Computed values

FeCo₄Ga₃ (P4/mmm, no. 123) | PBEsol+SOC | net moment: 0.66 μB/atom
In3Al2P2Sb3 (R3m), +1.5% biaxial strain in the (0001) plane | HSE | theoretical band gap: 0.32 eV